| crystal | system | functional | remark | initial-state Zn 1s binding energy relative to the average for zinc in the defect-free film [eV] | defect-induced initial-state shift in the Zn 1s binding energy of the same atom [eV] |
|---|---|---|---|---|---|
| a-InZnO (In:Zn = 1:5) | Zn atom (with a share of the trapped electrons; neighbours O at 1.97, 2.03 and 2.10 Å; nearest metal Zn at 2.56 Å; 1.56 Å from the defect) at an O vacancy (charge 0; the missing O was bonded to 4 Zn; nearest metals Zn at 1.6 Å, Zn at 1.7 Å, Zn at 1.8 Å, Zn at 2.5 Å and In at 3.0 Å) | r2SCAN meta-GGA | not checked against measurements; a learned potential made the glass; it may ionize in a larger cell; with the core hole its sign may differ | 0.83 | 1.03 |
| amorphous In-Ga-Zn oxide (In:Ga:Zn = 5:1:3) | Zn atom (bonded to 4 O; 2.58 Å from the defect) at interstitial H (charge -1; as a hydroxyl; nearest metals Zn at 2.6 Å, In at 2.6 Å, Ga at 2.6 Å, Zn at 2.6 Å and Ga at 2.7 Å) | r2SCAN meta-GGA | not checked against measurements; a learned potential made the glass; it may ionize in a larger cell; metals trap two of the electrons, and in HSE06 such forms are almost never as stable as charge +1; includes a lasting rearrangement of the glass; without the cell's charged background, about 0.2 eV higher per unit of positive charge; with the core hole its sign may differ | 0.58 | 0.20 |
| amorphous In-Ga-Zn oxide (In:Ga:Zn = 3:1:2) | Zn atom (neighbours O at 1.95, 1.97 and 2.00 Å; H at 1.64 Å; nearest metal Zn at 3.12 Å; 1.64 Å from the defect) at two interstitial H from a split H2 (charge 0; as one H on metal and a hydroxyl; the metals nearest to either H are Zn at 1.6 Å, Zn at 1.9 Å, Ga at 2.3 Å, Zn at 2.5 Å and In at 2.7 Å) | r2SCAN meta-GGA | not checked against measurements; a learned potential made the glass; includes a lasting rearrangement of the glass; with the core hole its sign may differ | 0.46 | 0.21 |
| amorphous 2:1:3 indium-gallium-zinc oxide | Zn atom (bonded to 4 O; to 5 O without the defect; 2.74 Å from the defect) at interstitial H (charge -1; as a hydroxyl; nearest metals Ga at 2.3 Å, In at 2.7 Å, Zn at 2.7 Å, In at 2.9 Å and In at 3.0 Å) | r2SCAN meta-GGA | not checked against measurements; a learned potential made the glass; the structure isn't a minimum in HSE06; it may ionize in a larger cell; metals trap two of the electrons, and in HSE06 such forms are almost never as stable as charge +1; without the cell's charged background, about 0.2 eV higher per unit of positive charge; with the core hole its sign may differ | 0.08 | -0.33 |
| amorphous 3:2:1 indium-gallium-zinc oxide | Zn atom (bonded to 4 O; 3.46 Å from the defect) at interstitial H (charge -1; as H on metal; nearest metals Ga at 1.6 Å, Ga at 2.9 Å, In at 3.0 Å, Zn at 3.5 Å and Ga at 3.5 Å) | r2SCAN meta-GGA | not checked against measurements; a learned potential made the glass; usually not the lowest form at this charge; without the cell's charged background, about 0.2 eV higher per unit of positive charge; with the core hole its sign may differ | -0.06 | 0.08 |
| a-InZnO (In:Zn = 1:2) | Zn atom (bonded to 4 O; 3.93 Å from the defect) at an O vacancy with two H 4.1 and 4.2 Å away (charge 0; as two H on metals; the missing O was bonded to 4 In; the metals nearest to the vacant site are In at 2.3 Å, In at 2.6 Å, In at 2.6 Å, In at 2.8 Å and Zn at 3.0 Å) | r2SCAN meta-GGA | not checked against measurements; a learned potential made the glass; with the core hole its sign may differ | -0.13 | -0.32 |
| a-GaZnO (Ga:Zn = 2:1) | Zn atom (bonded to 4 O; 2.49 Å from the defect) at an O vacancy holding two H (charge 0; as two H on metals; the missing O was bonded to 2 Ga and 1 Zn; nearest metals Ga at 1.7 Å, Ga at 1.9 Å, Zn at 2.0 Å, Zn at 3.0 Å and Ga at 3.1 Å) | r2SCAN meta-GGA | not checked against measurements; a learned potential made the glass; with the core hole its sign may differ | 0.20 | -0.05 |
| amorphous Ga-Zn oxide (Ga:Zn = 5:1) | Zn atom (bonded to 4 O; 3.86 Å from the defect) at an O vacancy holding two H (charge 0; as two H on metals; the missing O was bonded to 3 Ga; nearest metals Ga at 1.9 Å, Ga at 2.1 Å, Ga at 2.6 Å, Ga at 3.0 Å and Ga at 3.4 Å) | r2SCAN meta-GGA | not checked against measurements; a learned potential made the glass; with the core hole its sign may differ | -0.01 | 0.16 |
| a-GaZnO (Ga:Zn = 1:2) | Zn atom (neighbours O at 1.99, 2.00 and 2.02 Å; H at 1.61 Å; nearest metal Zn at 2.70 Å; 1.61 Å from the defect) at interstitial H (charge -1; as H on metal; nearest metals Zn at 1.6 Å, Zn at 1.7 Å, Zn at 2.9 Å, Zn at 3.1 Å and Ga at 3.2 Å) | r2SCAN meta-GGA | not checked against measurements; a learned potential made the glass; usually not the lowest form at this charge; without the cell's charged background, about 0.2 eV higher per unit of positive charge; with the core hole its sign may differ | 0.36 | 0.17 |
| amorphous In-Zn oxide (In:Zn = 5:1) | Zn atom (bonded to 5 O; 2.46 Å from the defect) at an O vacancy holding two H (charge +2; as one H on metal and a hydroxyl; the missing O was bonded to 2 In and 1 Zn; nearest metals Zn at 1.8 Å, In at 2.2 Å, In at 2.5 Å, In at 3.4 Å and In at 3.4 Å) | r2SCAN meta-GGA | not checked against measurements; a learned potential made the glass; without the cell's charged background, about 0.2 eV higher per unit of positive charge; with the core hole its sign may differ | 0.41 | 0.61 |
| amorphous 2:3:1 indium-gallium-zinc oxide | Zn atom (neighbours O at 1.93, 1.95 and 2.18 Å; H at 1.60 Å; nearest metal Zn at 2.82 Å; 1.6 Å from the defect) at interstitial H (charge -1; as H on metal; nearest metals Zn at 1.6 Å, Zn at 1.8 Å, In at 2.6 Å, Ga at 3.1 Å and Ga at 3.4 Å) | r2SCAN meta-GGA | not checked against measurements; a learned potential made the glass; usually not the lowest form at this charge; includes a lasting rearrangement of the glass; without the cell's charged background, about 0.2 eV higher per unit of positive charge; with the core hole its sign may differ | 1.12 | 1.13 |
| amorphous 1:1:4 indium-gallium-zinc oxide | Zn atom (bonded to 4 O; to 5 O without the defect; 2.23 Å from the defect) at an O vacancy (charge +2; the missing O was bonded to 2 In and 2 Zn; nearest metals Zn at 2.2 Å, Zn at 2.2 Å, Ga at 2.7 Å, In at 2.8 Å and In at 2.9 Å) | r2SCAN meta-GGA | not checked against measurements; a learned potential made the glass; without the cell's charged background, about 0.2 eV higher per unit of positive charge; with the core hole its sign may differ | 0.04 | -0.14 |
| amorphous 2:1:2 indium-gallium-zinc oxide | Zn atom (neighbours O at 1.90, 2.01 and 2.03 Å; H at 1.57 Å; nearest metal Zn at 2.79 Å; 1.57 Å from the defect) at an O vacancy with one H 3.2 Å away (charge -1; as H on metal; the missing O was bonded to 1 In, 1 Ga and 2 Zn; the metals nearest to the vacant site are Ga at 1.5 Å, In at 1.9 Å, Zn at 2.2 Å, In at 3.0 Å and In at 3.6 Å) | r2SCAN meta-GGA | not checked against measurements; a learned potential made the glass; metals trap two of the electrons, and in HSE06 such forms are almost never as stable as charge +1; without the cell's charged background, about 0.2 eV higher per unit of positive charge; with the core hole its sign may differ | 0.62 | 0.43 |
| amorphous Ga-Zn oxide (Ga:Zn = 1:1) | Zn atom (bonded to 4 O; 3.44 Å from the defect) (the higher in shift of 2 such) at an O vacancy holding two H (charge +2; as one H on metal and a hydroxyl; the missing O was bonded to 2 Ga and 1 Zn; nearest metals Zn at 1.7 Å, Ga at 1.8 Å, Ga at 3.0 Å, Ga at 3.1 Å and Ga at 3.6 Å) | r2SCAN meta-GGA | not checked against measurements; a learned potential made the glass; includes a lasting rearrangement of the glass; without the cell's charged background, about 0.2 eV higher per unit of positive charge; with the core hole its sign may differ | 0.13 | 0.00 |
| underdense amorphous InGaZnO4 of density 5.24 g/cm³ | Zn atom (bonded to 4 O; 3.28 Å from the defect) at interstitial H (charge +1; as a hydroxyl; nearest metals Ga at 2.4 Å, Ga at 2.6 Å, In at 2.8 Å, In at 3.1 Å and Zn at 3.3 Å) | r2SCAN meta-GGA | not checked against measurements; a learned potential made the glass; includes a lasting rearrangement of the glass; without the cell's charged background, about 0.2 eV higher per unit of positive charge; with the core hole its sign may differ | 0.51 | 0.12 |
| a-InZnO (In:Zn = 1:1) | Zn atom (bonded to 4 O; 2.39 Å from the defect) at interstitial H (charge -1; as H on metal; nearest metals Zn at 1.6 Å, In at 2.0 Å, Zn at 2.4 Å, Zn at 2.7 Å and Zn at 3.1 Å) | r2SCAN meta-GGA | not checked against measurements; a learned potential made the glass; usually not the lowest form at this charge; includes a lasting rearrangement of the glass; without the cell's charged background, about 0.2 eV higher per unit of positive charge; with the core hole its sign may differ | 0.01 | 0.00 |
| amorphous 1:3:2 indium-gallium-zinc oxide | Zn atom (bonded to 5 O; 2.43 Å from the defect) at interstitial H (charge -1; as a hydroxyl; nearest metals Ga at 2.4 Å, Zn at 2.4 Å, In at 2.7 Å, Ga at 3.0 Å and Ga at 3.0 Å) | r2SCAN meta-GGA | not checked against measurements; a learned potential made the glass; metals trap two of the electrons, and in HSE06 such forms are almost never as stable as charge +1; without the cell's charged background, about 0.2 eV higher per unit of positive charge; with the core hole its sign may differ | -0.58 | -0.37 |
| a-GaZnO (Ga:Zn = 1:5) | Zn atom (bonded to 3 O; to 4 O without the defect; 2.27 Å from the defect) at an O vacancy (charge +2; the missing O was bonded to 4 Zn; nearest metals Zn at 2.3 Å, Zn at 2.4 Å, Zn at 2.6 Å, Zn at 3.3 Å and Zn at 3.4 Å) | r2SCAN meta-GGA | not checked against measurements; a learned potential made the glass; without the cell's charged background, about 0.2 eV higher per unit of positive charge; with the core hole its sign may differ | 0.81 | 1.03 |
| a-InZnO (In:Zn = 2:1) | Zn atom (bonded to 4 O; 2.58 Å from the defect) at an O vacancy (charge +2; the missing O was bonded to 2 In and 1 Zn; nearest metals In at 2.4 Å, Zn at 2.6 Å, In at 2.8 Å, In at 3.0 Å and In at 3.1 Å) | r2SCAN meta-GGA | not checked against measurements; a learned potential made the glass; without the cell's charged background, about 0.2 eV higher per unit of positive charge; with the core hole its sign may differ | 0.39 | 0.28 |
| amorphous 4:1:1 indium-gallium-zinc oxide | Zn atom (neighbours O at 1.93, 1.95 and 2.07 Å; H at 1.68 Å; nearest metal Ga at 3.03 Å; 1.68 Å from the defect) at an O vacancy holding one H (charge -1; as H on metal; the missing O was bonded to 2 In, 1 Ga and 1 Zn; nearest metals In at 1.7 Å, Ga at 1.8 Å, Zn at 2.3 Å, In at 2.5 Å and Zn at 3.8 Å) | r2SCAN meta-GGA | not checked against measurements; a learned potential made the glass; metals trap two of the electrons, and in HSE06 such forms are almost never as stable as charge +1; without the cell's charged background, about 0.2 eV higher per unit of positive charge; with the core hole its sign may differ | 0.14 | 0.34 |
| amorphous In-Zn oxide (In:Zn = 1:3) | Zn atom (bonded to 4 O; 3.81 Å from the defect) at an O vacancy holding one H (charge +1; as H on metal; the missing O was bonded to 1 In and 3 Zn; nearest metals In at 1.8 Å, Zn at 2.1 Å, Zn at 2.2 Å, Zn at 2.2 Å and In at 3.3 Å) | r2SCAN meta-GGA | not checked against measurements; a learned potential made the glass; without the cell's charged background, about 0.2 eV higher per unit of positive charge; with the core hole its sign may differ | -0.12 | 0.11 |
| amorphous 4:2:3 indium-gallium-zinc oxide | Zn atom (bonded to 4 O; 2.69 Å from the defect) at an O vacancy holding one H (charge -1; as H on metal; the missing O was bonded to 2 In and 2 Zn; nearest metals In at 1.7 Å, In at 2.1 Å, Zn at 2.3 Å, Zn at 2.3 Å and In at 3.2 Å) | r2SCAN meta-GGA | not checked against measurements; a learned potential made the glass; metals trap two of the electrons, and in HSE06 such forms are almost never as stable as charge +1; without the cell's charged background, about 0.2 eV higher per unit of positive charge; with the core hole its sign may differ | -0.66 | 0.07 |
| amorphous 1:4:1 indium-gallium-zinc oxide | Zn atom (bonded to 4 O; to 5 O without the defect; 3.80 Å from the defect) at an O vacancy with one H 2.6 Å away (charge -1; as H on metal; the missing O was bonded to 1 In and 2 Ga; the metals nearest to the vacant site are Ga at 1.4 Å, In at 1.9 Å, Ga at 2.1 Å, Zn at 3.1 Å and Ga at 3.4 Å) | r2SCAN meta-GGA | not checked against measurements; a learned potential made the glass; metals trap two of the electrons, and in HSE06 such forms are almost never as stable as charge +1; without the cell's charged background, about 0.2 eV higher per unit of positive charge; with the core hole its sign may differ | -0.21 | -0.17 |